{"formula": "orthorhombic Ti6NbPd5", "sg": "#71", "xc": "r2SCAN", "NN Ti–Pd separation [Å]": 2.65, "NN Ti–Nb separation [Å]": 2.71}
{"formula": "ScZn2Al", "sg": "Amm2", "xc": "r2SCAN", "NN Zn–Al separation [Å]": 2.72, "smallest zinc–zinc separation d_min [Å]": 2.76, "NN Sc–Zn separation [Å]": 2.79}
{"formula": "CsKTlSb", "sg": "Amm2", "xc": "r²SCAN+rVV10", "NN Tl–Sb separation [Å]": 2.97, "NN K–Sb separation [Å]": 3.72, "NN Cs–Tl separation [Å]": 3.79}
{"formula": "orthorhombic CdPuO4", "sg": "#65", "xc": "r²SCAN+U", "NN Pu–O separation [Å]": 1.89, "NN Cd–O separation [Å]": 2.19}
{"formula": "FeAsP", "sg": "Pmn21", "xc": "r2SCAN", "NN Fe–P separation [Å]": 2.23, "NN Fe–As separation [Å]": 2.36}
{"formula": "hexagonal Sc3Ni11Ge4", "sg": "#194", "xc": "r2SCAN", "NN Ni–Ge separation [Å]": 2.27, "NN Sc–Ge separation [Å]": 2.73}
{"formula": "orthorhombic CeZr2MoO8", "sg": "#65", "xc": "r²SCAN+U", "NN Mo–O separation [Å]": 2.05, "NN Zr–O separation [Å]": 2.08, "NN Ce–O separation [Å]": 2.20}
{"formula": "tetragonal CsNa2PSe4", "sg": "#121", "xc": "r²SCAN+rVV10", "NN P–Se separation [Å]": 2.21, "NN Na–Se separation [Å]": 2.91, "NN Cs–Se separation [Å]": 3.62}